PBEsol+DMFT gives PtCo₄Ni₃ (space group Pmm2, orthorhombic) a long-time d-shell moment in the paramagnet (maximum over sites) of 1.186 Bohr magnetons, a largest instantaneous d-electron local moment of 1.727 Bohr magnetons and a quasi-particle mass in units of the bare band mass of 2.535. PBEsol+DMFT gives Na₂AgRhCl₆ (space group Fm3̄m, cubic) a long-time d-shell moment in the paramagnet (maximum over sites) of 0.033 Bohr magnetons and a largest instantaneous d-electron local moment of 1.099 Bohr magnetons. PBEsol+DMFT predicts that ordered WVS₂.₅Te₁.₅ (space group P3m1, trigonal) has a long-time d-shell moment in the paramagnet (maximum over sites) of 0.679 Bohr magnetons, a largest instantaneous d-electron local moment of 1.927 Bohr magnetons and a quasi-particle mass in units of the bare band mass of 1.613. PBEsol+DMFT gives Fe₅Sn₂Si (space group Cmmm, orthorhombic) (remark: not the ground state) a long-time d-shell moment in the paramagnet (maximum over sites) of 2.259 Bohr magnetons and a largest instantaneous d-electron local moment of 2.539 Bohr magnetons. PBEsol+DMFT predicts that Nb2Cr3Ru (space group R-3m) has a long-time d-shell moment in the paramagnet (maximum over sites) of 0.360 Bohr magnetons, a largest instantaneous d-electron local moment of 2.031 Bohr magnetons and a quasi-particle mass in units of the bare band mass of 1.271. PBEsol+DMFT predicts that Fe₅CoNi (space group R3m, rhombohedral) has a long-time d-shell moment in the paramagnet (maximum over sites) of 0.962 Bohr magnetons, a largest instantaneous d-electron local moment of 2.038 Bohr magnetons and a quasi-particle mass in units of the bare band mass of 2.006. PBEsol+DMFT gives Co₃Ni₂Cu₂ (space group R3m, rhombohedral) (P = 9 GPa) a long-time d-shell moment in the paramagnet (maximum over sites) of 0.880 Bohr magnetons, a largest instantaneous d-electron local moment of 1.613 Bohr magnetons and a quasi-particle mass in units of the bare band mass of 2.148. PBEsol+DMFT predicts that Rh2O3(II)-type diiron trioxide (biaxially strained by -2.25% in the (100) plane) has a long-time d-shell moment in the paramagnet (maximum over sites) of 4.709 Bohr magnetons and a largest instantaneous d-electron local moment of 4.735 Bohr magnetons. PBEsol+DMFT predicts that Co₃Pt₂PdNi₂ (space group Pmmm, orthorhombic) (+2.4% uniaxial strain parallel to [001]) has a long-time d-shell moment in the paramagnet (maximum over sites) of 1.571 Bohr magnetons, a largest instantaneous d-electron local moment of 1.890 Bohr magnetons and a quasi-particle mass in units of the bare band mass of 3.860. PBEsol+DMFT gives Fe3Al2Si (space group P-3m1) a long-time d-shell moment in the paramagnet (maximum over sites) of 0.320 Bohr magnetons, a largest instantaneous d-electron local moment of 1.633 Bohr magnetons and a quasi-particle mass in units of the bare band mass of 1.449. PBEsol+DMFT gives YFe2Ge2 (space group I4/mmm) (+0.75% biaxial strain in the (001) plane) a long-time d-shell moment in the paramagnet (maximum over sites) of 0.553 Bohr magnetons, a largest instantaneous d-electron local moment of 1.816 Bohr magnetons and a quasi-particle mass in units of the bare band mass of 1.611. PBEsol+DMFT gives Ag4CoAl5 (space group P4/mmm) a long-time d-shell moment in the paramagnet (maximum over sites) of 0.325 Bohr magnetons, a largest instantaneous d-electron local moment of 1.318 Bohr magnetons and a quasi-particle mass in units of the bare band mass of 1.298. PBEsol+DMFT predicts that Zr₃FeSe₆ (space group R3̄, rhombohedral) has a long-time d-shell moment in the paramagnet (maximum over sites) of 2.808 Bohr magnetons and a largest instantaneous d-electron local moment of 2.918 Bohr magnetons. PBEsol+DMFT predicts that Co₇Al (space group Fm3̄m, cubic) (+1.6% equibiaxial strain in (001), other strain components zero) has a long-time d-shell moment in the paramagnet (maximum over sites) of 0.839 Bohr magnetons, a largest instantaneous d-electron local moment of 1.679 Bohr magnetons and a quasi-particle mass in units of the bare band mass of 2.269. PBEsol+DMFT gives V₂Al (space group I4/mmm, tetragonal) a long-time d-shell moment in the paramagnet (maximum over sites) of 0.286 Bohr magnetons, a largest instantaneous d-electron local moment of 1.913 Bohr magnetons and a quasi-particle mass in units of the bare band mass of 1.355. PBEsol+DMFT predicts that Co3Cu5 (space group P4/mmm) has a long-time d-shell moment in the paramagnet (maximum over sites) of 1.132 Bohr magnetons, a largest instantaneous d-electron local moment of 1.667 Bohr magnetons and a quasi-particle mass in units of the bare band mass of 3.316. PBEsol+DMFT gives bismuth nickel oxide (space group R3̄c, rhombohedral) a long-time d-shell moment in the paramagnet (maximum over sites) of 0.620 Bohr magnetons, a largest instantaneous d-electron local moment of 1.372 Bohr magnetons and a quasi-particle mass in units of the bare band mass of 2.598. PBEsol+DMFT gives HfW₂CrN₂ (space group P4mm, tetragonal) a long-time d-shell moment in the paramagnet (maximum over sites) of 0.073 Bohr magnetons, a largest instantaneous d-electron local moment of 1.807 Bohr magnetons and a quasi-particle mass in units of the bare band mass of 1.037. PBEsol+DMFT predicts that CrPtAl (space group P63/mmc) (remark: not the ground state) has a long-time d-shell moment in the paramagnet (maximum over sites) of 3.971 Bohr magnetons and a largest instantaneous d-electron local moment of 4.115 Bohr magnetons. PBEsol+DMFT gives HfPdMn (space group I4mm, tetragonal) (remark: not the ground state) a long-time d-shell moment in the paramagnet (maximum over sites) of 3.353 Bohr magnetons and a largest instantaneous d-electron local moment of 3.539 Bohr magnetons. PBEsol+DMFT gives CaFeSi₂ (space group Cmcm, orthorhombic) (P = 5 GPa) a long-time d-shell moment in the paramagnet (maximum over sites) of 0.469 Bohr magnetons, a largest instantaneous d-electron local moment of 1.686 Bohr magnetons and a quasi-particle mass in units of the bare band mass of 1.456. PBEsol+DMFT gives Ti₃S₅Te (space group P31m, trigonal) a long-time d-shell moment in the paramagnet (maximum over sites) of 0.058 Bohr magnetons, a largest instantaneous d-electron local moment of 1.464 Bohr magnetons and a quasi-particle mass in units of the bare band mass of 1.077. PBEsol+DMFT predicts that La₃Fe₂Ge₄ (space group C2/m, monoclinic) (applied [100]–[010] shear of +1.2%) has a long-time d-shell moment in the paramagnet (maximum over sites) of 0.710 Bohr magnetons, a largest instantaneous d-electron local moment of 1.913 Bohr magnetons and a quasi-particle mass in units of the bare band mass of 1.502. PBEsol+DMFT gives ordered W₀.₅Mo₀.₅Si₂C₃ (space group P3m1, trigonal) a long-time d-shell moment in the paramagnet (maximum over sites) of 0.150 Bohr magnetons, a largest instantaneous d-electron local moment of 1.751 Bohr magnetons and a quasi-particle mass in units of the bare band mass of 1.059.